{"compound": "Bi8O8TeSe3", "space_group": "C2/m", "method": "PBEsol", "remark": "doubtful: the gap is so narrow that the bands may be inverted", "electron effective mass [m_e]": 0.15}
{"compound": "BiCuSeO", "space_group": "P4/nmm", "system": "(100) surface, 7.9 Å film", "method": "HSEsol", "calculated smallest direct gap [eV]": 1.216}
{"compound": "W2MoS3O6", "space_group": "Cmmm", "method": "PBEsol", "density [g/cm³]": 4.992, "mean distance to the nearest neighbour [Å]": 2.008, "lattice constant a [Å]": 8.485, "lattice constant b [Å]": 12.41, "lattice constant c [Å]": 4.145, "mean distance from O to its 2 nearest neighbours [Å]": 1.957}
{"compound": "AgCuCl2", "space_group": "P3m1", "method": "PBE", "electron effective mass [m_e]": 0.21}
{"compound": "ordered Al1.5In0.5O3", "space_group": "R3", "method": "LDA", "volume [Å³/atom]": 9.3}
{"compound": "ordered Ga0.5Al0.5N", "space_group": "P3m1", "method": "HSE06", "calculated widest gap near the Fermi level [eV]": 4.146, "calculated gap between filled and empty levels [eV]": 4.146}
{"compound": "ordered InSe0.75S0.25", "space_group": "P3m1", "method": "PBE+D3(BJ)", "bulk modulus [GPa]": 29}
{"compound": "BaSrPI", "space_group": "R3m", "system": "I_i (q = 0), 28-atom supercell, referenced to the pure elements", "method": "RPBE", "remark": "doubtful: it includes the strain energy of another functional's geometry", "formation energy [eV]": 1.40}
{"compound": "TeSe", "space_group": "C2", "system": "V_Te (q = 0) (site 2 of 2), 36-site supercell, μ_Se at the Se-rich limit", "method": "PBE+D3", "remark": "doubtful: it includes the strain energy of another functional's geometry", "formation energy [eV]": 1.07}
{"compound": "BiIr2NbS8", "space_group": "Pmn2_1", "method": "r²SCAN+D3(BJ)", "volume [Å³/atom]": 20.6}
{"compound": "rhombohedral CsGeBr3", "system": "(11-20) facet, t_film = 16.0 Å", "method": "PBE", "ionization potential [eV]": 5.57}
{"compound": "CsGaS2-mC16", "system": "(001) facet, t_film = 5.5 Å", "method": "PBE+D3", "calculated band gap [eV]": 2.88}